With vdW-DF-C09, we obtain for Li2TaSbO6 (space group R-3, #148) an E_f of -2.3 eV/atom.
With PBE+rVV10L, we obtain for InGa2P3 (space group C222, #21) (remark: doubtful: it includes the strain energy of another functional's geometry) an E_f of -0.3 eV/atom.